Simulation summary

AlN(10-10) (clean surface), etch step CF4(g) → CF2 (on 1 N) + 2 F (each on 1 Al), with the surface's Al-N formed, and Al-N parted (CF4 breaking its C-F bond), lateral cell size: 0.93 nm²
functional: r²SCAN+rVV10
remark: crowded by its periodic images; charges from the smooth valence density
total Bader charge of the gas-derived atoms at the transition state: -0.54 e
overall Bader (AIM) charge on the atoms of gas-phase origin with the products adsorbed on the surface: -0.75 e

α-quartz SiO2(10-10) with 7.6 vicinal silanols per nm², etch step (*O)2SiF2 + H2O(g) → (*O)SiF2(OH) + *OH (H2O breaking the Si-O back bond; once the site has reacted with 1 HF), 1.31 nm² cell
functional: r²SCAN+rVV10
remark: charges from the smooth valence density
total Bader charge of the gas-derived atoms at the transition state: -0.06 e
overall Bader (AIM) charge on the atoms of gas-phase origin with the products adsorbed on the surface: -0.09 e